BaSr2Zr3O9 in P-3m1
functional: GGA-PBE
remark: doubtful: the cell and its end members may not have kept one structure
mixing enthalpy with respect to Pm-3m BaZrO3 and Pm-3m SrZrO3: 1.328 meV/atom